First-principles data

Crystal  Case  Functional  Remark  Result
Fd-3m Ge_(1−x)Ga_x with x = 0.781% (3.4×10²⁰ substitutional Ga atoms per cm³)  non-SOC calculation, ordered array of neutral impurities, host at its undoped r2SCAN lattice constants, conduction band edge defined at L  r2SCAN meta-GGA  not checked against measurements  shift of the lowest split CBM level upon doping 0.019 eV; spectral weight carried by the lowest level arising from the conduction-band-edge splitting 75 %; change in energy on doping of the second-lowest level arising from the conduction band edge splitting 0.066 eV; spectral weight carried by the second-lowest level arising from the conduction-band-edge splitting 21 %
an O vacancy near the interface of amorphous Al2O3 on amorphous In3GaZn2O8  0.6 Å into the amorphous In3GaZn2O8 from interface 2, total charge +1, reaction: H in the O vacancy → the vacancy + H on a nearby anion  r²SCAN + harmonic transition-state theory  one path at one site in one model; only H's modes are counted; no tunnelling; not checked against measurements  H/D KIE for the forward step at 125 °C 2.0; H/D KIE for the forward step at 400 °C 1.6
a free-standing (101) film of 5 cation layers cut from tetragonal (P42/nmc) HfO2  indexed on a 3.6 × 3.6 × 5.2 Å cell, with 2 H2O taken up on each face per 45 Å² cell  r²SCAN+rVV10  the same calculation in HSE06 missed its lab check; it may have no barrier to the lower form; sensitive to the arrangement of H; only metastable; the k-mesh can miss a band edge  ionization energy (IE) from the bulk VBM to the mean vacuum level of the two faces 7.38 eV
otherwise H-covered 4H-SiC(0001)  reaction SiHCl(g) → SiHCl* (addition to dangling bonds; one Si atom bonds to the bare site) at a bare Si atom, a neighbouring Si bears H, 0.98 nm² cell  ωB97M-V//r²SCAN+rVV10 with a CCSD(T) cluster correction  not checked against measurements  reaction energy from separated reactants to product -2.16 eV
amorphous In-Ga-Zn-O (In:Ga:Zn = 3:1:2)  O atom (bonded to 1 In, 1 Ga and 2 Zn; 3.06 Å from the defect) at interstitial H (charge +1; as a hydroxyl; nearest metals Zn at 2.2 Å, Ga at 2.5 Å, Ga at 2.8 Å, Zn at 2.8 Å and In at 3.0 Å)  r2SCAN meta-GGA  such values missed their lab check; a learned potential made the glass  nuclear quadrupole coupling constant C_Q of ¹⁷O 2.52 MHz; EFG asymmetry parameter η 0.57
dried amorphous SiO2, with strained, exposed Si and 1.4 free OH per nm²  N atom (in C6H16NSi; bonded to 2 C and Si) of reacted SiH3(NiPr2) (split into C6H16NSi (on O) and H (on Si)), coverage 0.69 per nm²  HSE06 ΔSCF on r²SCAN+rVV10 geometries  not checked against measurements; one small patch, and a learned potential made the glass; the surface is metastable, as it has a lower form; other products may be lower  N 1s core-electron binding energy shift (ΔCEBE) relative to N attached to 2 C and Si in an isolated SiH3(NiPr2) molecule -0.09 eV
Si dangling bond (backed by two Si and one Ge) with added H near the interface of HfO2/SiO2 on Si0.75Ge0.25(001) strained to Si  distance into Si0.75Ge0.25 from interface 1: 0.5 Å (upper (001) face of Si0.75Ge0.25, SiO2 overlayer)  HSE06 hybrid DFT  one site in one model; a lower structure may be missing; this method missed its lab check  ΔE_rxn for passivation at EF = (EC + EV)/2 of Si0.75Ge0.25 (molecular H2 reservoir, negative = exothermic) -1.20 eV
gas-phase dissociative ionization e⁻ + Si(SiMe3)F2 → Si(SiMe3)F⁺ + F + 2 e⁻  -  ωB97M-V//ωB97X-D3(BJ)  not checked against measurements  reaction threshold energy from thermochemistry at 0 K 12.73 eV
amorphous In-Ga-Zn oxide (In:Ga:Zn = 1:2:1)  Ga atom (bonded to 4 O; to 5 O without the defect; 2.69 Å from the defect) at an O vacancy (charge +2; the missing O was bonded to 3 Ga; nearest metals Ga at 2.5 Å, Ga at 2.7 Å, Ga at 3.3 Å, Zn at 3.3 Å and Zn at 3.4 Å)  LAK on r²SCAN geometries  such values missed their lab check; a learned potential made the glass; includes a lasting rearrangement of the glass  ⁷¹Ga QCC (C_Q) -13.5 MHz
amorphous InGaZnO4  H atom (neighbours Ga at 1.71 Å (which has 3 O), Ga at 1.75 Å (3 O); nearest O at 2.78 and 2.83 Å) at an O vacancy holding two H (charge +2; as one H on metal and a hydroxyl; the missing O was bonded to 2 Ga and 1 Zn; nearest metals Ga at 1.8 Å, Ga at 1.9 Å, Zn at 2.5 Å, Zn at 3.9 Å and Ga at 3.9 Å)  HSE06 on r²SCAN geometries  such values missed their lab check, which had only other elements; a learned potential made the glass  C_Q(²H) 0.071 MHz; EFG asymmetry parameter η 0.24
Cl on O's site in amorphous In-Ga-Zn oxide (In:Ga:Zn = 2:1:1)  at an O site originally bonded to Ga at 1.86 Å, Ga at 1.88 Å, Zn at 2.10 Å, In at 2.14 Å, Fermi level at the conduction band minimum, against ½Cl2 and ½O2  r2SCAN meta-GGA  a learned potential made the glass; not checked against measurements; one site in one model; in a larger cell the conduction band may take its electrons  E^f (q = -1) 5.49 eV
the reaction iPr-dad* → 2 CH3CH(CH3)NCH* on Al/Co-terminated CoAl(110)  iPr-dad: 1,4-diisopropyl-1,4-diazabutadiene  harmonic transition-state theory on rev-vdW-DF2  this method missed its lab check on barriers  decadic logarithm of the forward rate coefficient in s⁻¹ at 200 °C 9.9; decadic logarithm of the forward rate coefficient in s⁻¹ at 300 °C 10.5; decadic logarithm of the forward rate coefficient in s⁻¹ at 400 °C 10.9; log10 of the backward rate constant in site⁻¹ s⁻¹ at 300 °C and unit coverages 4.4; base-10 logarithm of the reactive sticking coefficient at 300 °C 0.0